With DFT-HSE06, we obtain for Cs3KLi4O4 (P1) a calculated band gap Eg of 2.81 eV.
Calculations on NaCdBi (F-43m) with LDA (VWN) yield a calculated band gap Eg of 0.00 eV.
With DFT-HSE06, we obtain for Ti2Pt2TlSb (I-42d) a calculated band gap Eg of 1.16 eV.
With HISS, we obtain for Pb3ZnSe4 (I-42m) (on the lattice of Hg3ZnSe4) a calculated band gap Eg of 0.27 eV.
With DFT-HSE06, we obtain for Ir5Au (P4/mmm) a calculated band gap Eg of 0.00 eV.
With DFT (LDA), we obtain for Ti2Rh2Co3Ni (Fmmm) a calculated band gap Eg of 0.00 eV.
Calculations on Y5Pb2O12 (C2/m) with SOGGA yield a calculated band gap Eg of 0.00 eV.
With DFT-HSE06, we obtain for CsKZrF6 (P312) a calculated band gap Eg of 8.88 eV.
With DFT-HSE06, we obtain for Ir2CoNiGe8 (I4/mmm) a calculated band gap Eg of 0.00 eV.
With DFT-PBEsol, we obtain for CuAl5 (P-1) a calculated band gap Eg of 0.00 eV.
With HSEsol, we obtain for KInCl3 (R3) (+1% biaxial strain in the (0001) plane) a calculated band gap Eg of 2.99 eV.
Calculations on BaCdSe2O6 (R-3) (on the lattice of BaSrSe2O6) with DFT-HSE06 yield a calculated band gap Eg of 4.71 eV.
With MS2, we obtain for NiIn2 (Fm-3m) a calculated band gap Eg of 0.00 eV.
With DFT-PBEsol, we obtain for LaHfNbO6 (P-31c) (+1% biaxial strain in the (0001) plane, other dimensions held) a calculated band gap Eg of 3.77 eV.
With DFT-PBEsol, we obtain for TaMo2SiC4 (P3m1) a calculated band gap Eg of 0.00 eV.
With SCAN+rVV10, we obtain for B3N2P (Imm2) a calculated band gap Eg of 1.02 eV.